First-principles data

[PBEsol] cubic SbRh₃ in Pm3̄m, ε_biax = -2.4% in the (001) plane: lowest optical phonon at the zone centre (negative if imaginary) = 117.0 cm⁻¹
[PBEsol] monoclinic AcInS₂ in P2₁/m: lowest optical phonon at the zone centre (negative if imaginary) = 50.30 cm⁻¹, mean electronic relative permittivity = 10.28, long-wavelength refractive index (mean over directions) = 3.206
[r²SCAN] tetragonal Hg₅SSe₄ in I4̄m2: lowest optical phonon at the zone centre (negative if imaginary) = 12.98 cm⁻¹
[HSE06] Heusler MnRh₂Sn: lowest optical phonon at the zone centre (negative if imaginary) = 174.2 cm⁻¹
[PBEsol] tetragonal V₂Mn in I4/mmm, ε_biax = -1.5% in the (110) plane: lowest optical phonon at the zone centre (negative if imaginary) = 226.7 cm⁻¹
[PBEsol] tetragonal Hf₄W in I4/m: lowest optical phonon at the zone centre (negative if imaginary) = 59.32 cm⁻¹
[r²SCAN] rhombohedral K₃AgC₄N₄ in R3c: lowest optical phonon at the zone centre (negative if imaginary) = 41.28 cm⁻¹, mean electronic relative permittivity = 2.399, long-wavelength refractive index (mean over directions) = 1.549, birefringence (extraordinary less ordinary index) = -0.010
[r²SCAN] rhombohedral ZnMg₃S₃Se in R3m, lattice fixed to that of CdMg₃S₃Se: lowest optical phonon at the zone centre (negative if imaginary) = 48.18 cm⁻¹, mean electronic relative permittivity = 4.281, long-wavelength refractive index (mean over directions) = 2.069, birefringence (extraordinary less ordinary index) = -0.031
[PBEsol] LaAuSi in P63mc: lowest optical phonon at the zone centre (negative if imaginary) = 56.53 cm⁻¹, resistivity from phonons at 300 K (in the basal plane) = 51.95 μΩ cm, resistivity from phonons at 300 K (along c) = 196.8 μΩ cm, electron-phonon coupling constant λ = 0.317, electrons' mean free path at 300 K = 7.120 nm
[PET-OMAD-S (machine-learned potential)] tetragonal MgCd₂HgS₄ in I4̄2m: lowest optical phonon at the zone centre (negative if imaginary) = 42.32 cm⁻¹, mean lattice thermal conductivity at 300 K = 2.632 W/(m K), lattice thermal conductivity across the c axis at 300 K = 2.866 W/(m K), lattice thermal conductivity along the c axis at 300 K = 2.165 W/(m K), mean lattice thermal conductivity at 300 K with a single isotope of each element = 2.662 W/(m K)
[r²SCAN] trigonal Fr₆Te₂SeS in P3: lowest optical phonon at the zone centre (negative if imaginary) = 31.74 cm⁻¹, mean electronic relative permittivity = 3.923, long-wavelength refractive index (mean over directions) = 1.981
[HSE06] tetragonal Ta₂GeSi₃ in P4mm: lowest optical phonon at the zone centre (negative if imaginary) = 135.2 cm⁻¹